Compound & Symmetry & Functional & Result \\
\hline
UOSe & P4/nmm, no. 129 & r2SCAN & sizes of spin moments (with spin-orbit coupling, U) 1.62 μB; net spin moment (with spin-orbit coupling) 1.88 μB per formula unit \\
double perovskite Sr2FeIrO6 & C2/m & r2SCAN+U & sizes of spin moments (with spin-orbit coupling, Fe) 3.93 μB; sizes of spin moments (with spin-orbit coupling, Ir) 0.84 μB; sizes of spin moments (with spin-orbit coupling, O) 0.21 μB; net spin moment (with spin-orbit coupling) 6.78 μB per formula unit \\
MgNi$_{2}$IrO$_{6}$ & R3, no. 146 & r2SCAN+U & sizes of spin moments (with spin-orbit coupling, Ni) 1.55 μB; sizes of spin moments (with spin-orbit coupling, Ir) 0.95 μB; net spin moment (with spin-orbit coupling) 1.15 μB per formula unit \\
Na$_{2}$NpVO$_{6}$ & C2/m, no. 12 & r2SCAN+U & sizes of spin moments (with spin-orbit coupling, Np) 0.92 μB; sizes of spin moments (with spin-orbit coupling, V) 0.76 μB \\
Cs$_{3}$TlNi$_{2}$F$_{9}$ & P$\bar{3}$m1, no. 164 & r2SCAN+U & sizes of spin moments (with spin-orbit coupling, Tl) 0.21 μB; sizes of spin moments (with spin-orbit coupling, Ni) 1.71 μB \\
Cs$_{2}$CaFeI$_{6}$ & C2/m, no. 12 & r2SCAN+U+rVV10 & sizes of spin moments (with spin-orbit coupling, Fe) 3.66 μB \\
Sc$_{2}$In$_{3}$NpSe$_{6}$ & C2/m, no. 12 & r2SCAN+rVV10 & sizes of spin moments (with spin-orbit coupling, Np) 3.52 μB \\
AuNpCl$_{6}$ & P$\bar{1}$, no. 2 & r2SCAN+rVV10 & sizes of spin moments (with spin-orbit coupling, Np) 2.00 μB \\
PbCo$_{2}$Cl$_{6}$ & C2/m, no. 12 & r2SCAN+U+rVV10 & sizes of spin moments (with spin-orbit coupling, Co) 2.58 μB \\
Tl$_{2}$MnSiSe$_{4}$ & I$\bar{4}$2m, no. 121 & r2SCAN+rVV10 & sizes of spin moments (with spin-orbit coupling, Mn) 4.30 μB \\
BiGaRuO$_{6}$ & P4$_{2}$nm, no. 102 & r2SCAN & sizes of spin moments (with spin-orbit coupling, Ru) 1.14 μB \\
Hf$_{4}$NiRu$_{3}$ & Pmmm, no. 47 & r2SCAN & sizes of spin moments (with spin-orbit coupling, Ni) 0.74 μB \\